First-principles data

compound, case, method, remark, result
"Si0.5Ge0.5(100)-(2×1), with one Cl on each dimer atom", "etch step (*Si)2SiCl2 + H(g) → (*Si)SiHCl2 + *Si• (H• breaking the Si-Si back bond; once the site has reacted with 1 Cl2), at a site with one Si that starts bonded to Cl at 2.04, Cl at 2.06, Si at 2.33 and Si at 2.33 Å, whose 2.33 Å bond breaks, 1.22 nm² cell", r²SCAN+rVV10, includes the strain of a crowded layer; one random arrangement of the alloy, "zero-point term in the energy of reaction, referenced to the separated reactants 0.21 eV"
"Si(100)-(2×1), with one F on each dimer atom", "etch step F(g) → F (on its neighbour Si), with the surface's Si-Si parted (the first reaction of F• near the Si-Si dimer bond of (*O)(*Si)(*SiF)SiF; O inserted in one of its back bonds), 1.18 nm² cell", r²SCAN+rVV10, its electronic state is in doubt, "zero-point correction to ΔEr, infinitely separated reactants to product 0.05 eV"
H-covered InN(0001), "reaction Al(CH3)3(g) + H* → Al(CH3)2* + CH4(g) (exchange with a surface group; the molecule's C atom bonds to the surface group's H atom, and the rest of the molecule stays on the surface) at a surface In atom, H on three top atoms in four, 1.30 nm² cell", r²SCAN+rVV10, a carrier lies partly on the slab's underside; a structure isn't fully relaxed; its electronic state is in doubt; other bonds change too; the product isn't quite the equation's, "zero-point correction to ΔE_rxn, from the separated reactants to the separated products 0.16 eV"
otherwise H-terminated diamond (110) surface, "reaction Cl* + H* → HCl(g) (recombinative desorption) at two bonded surface atoms (C-Cl and C-H), 1.07 nm² slab cell", r²SCAN+rVV10, -, ΔZPE of reaction (to separated products) -0.24 eV
"Rh(111) surface, no adsorbates or surface termination groups", "reaction Me* → CH2* + H* (ligand's decomposition on a metal; following CH4 → Me* + H), 0.99 nm² slab cell", r²SCAN+rVV10, r2SCAN+rVV10's magnetism here may be an artefact; the initial surface has a lower form, zero-point energy correction to the reaction energy -0.19 eV
"SiO2(101) (α-cristobalite, 4.9 single silanols/nm²)", "reaction O-Zr(NEtMe)3* + H → O-Zr(NEtMe)2(NMeCHMe)* + H2 (hydrogen abstraction by a radical; following O-H* + Zr(NEtMe)4 → O-Zr(NEtMe)3* + HNEtMe; the grafted Zr is bonded to one O and one OH of the surface), periodic cell with a 1.63 nm² cross section", r²SCAN+rVV10, -, "zero-point vibrational energy (ZPVE) correction to the energy of reaction, from separated reactants to separated products -0.10 eV"
"amorphous Si2N2O with 1.7 NH2, 3.4 OH and 3.4 NH per nm²", "etch step (*N)(*O)2Si(NH2) + HF(g) → (*O)2SiF(NH2) + *NH (HF breaking the Si-N back bond, with a neighbouring group of the surface as the proton's relay), at the Si that starts bonded to O at 1.63, O at 1.64, N at 1.71 and N at 1.72 Å, whose 1.72 Å bond breaks, 1.18 nm² cell", r²SCAN+rVV10, "its edge-sharing tetrahedra may be unusually reactive; one patch of a glass that a learned potential made; one site of one small amorphous model; the surface is metastable, as it has a lower form", "zero-point term in the energy of reaction, referenced to the separated reactants 0.14 eV"
otherwise H-capped (2×2) AlN(0001) bearing adatoms of nitrogen, "reaction OH* + H* → H2O(g) (recombinative desorption) at an adatom and the nearest rest atom (N-H and Al-OH), 1.00 nm² slab cell", r²SCAN+rVV10, other bonds change too, ΔZPE of reaction (to separated products) -0.07 eV
bare (100) facet of NiO, "etch step *OH + *OH → *O + H2O(g) (H2O forming from OH and a neighbouring OH; once the site has reacted with 2 HBr), lateral cell area of 1.38 nm²", r²SCAN+rVV10, no Hubbard U; other bonds change too; the initial surface may have a lower form, ΔZPE of reaction with the products at infinite separation -0.08 eV
bare (110) facet of RuO2, "etch step *Ru + *OH + HCl(g) → *Ru-Cl + H2O(g) (HCl turning OH into H2O; once the site has reacted with 1 HCl), lateral cell area of 1.18 nm²", r²SCAN+rVV10, r2SCAN+rVV10's magnetism here may be an artefact, change in zero-point energy from the separated reactants to the separated products 0.03 eV
MgAl2O4 with an amorphous structure, "reaction Mg-O + HF → Mg-F + H-O of one molecule with one Mg-O bond, at a representative 2.32 Å Mg–O bond, with the attacked Mg coordinated by 6 O, and the leaving O by 2 Al and 2 Mg at 84°, 91° and 134° to that bond", r²SCAN+rVV10, a learned potential made the glass; other bonds change too; the molecule falls apart with no barrier, zero-point vibrational energy correction to the reaction energy (isolated molecule and bare glass as reactants) 0.12 eV
non-crystalline Si3N4 with surface concentrations [NH2] = 4.3 nm⁻² and [NH] = 4.3 nm⁻², "etch step (*N)Si(OH)3 + H2O(g) + H2O(g) → *NH + H2O(g) + Si(OH)4(g) (H2O breaking the last Si-N back bond, with a second H2O as the proton's relay; once the site has reacted with 2 H2O), scission of the 1.75 Å bond at the Si with starting bonds Si-O 1.62, 1.64, 1.64 Å and Si-N 1.75 Å, in-plane cell area 1.16 nm²", r²SCAN+rVV10, "its edge-sharing tetrahedra may be unusually reactive; one patch of a glass that a learned potential made; one site of one small amorphous model; the surface is metastable, as it has a lower form", change in zero-point energy from isolated reactants to isolated products 0.02 eV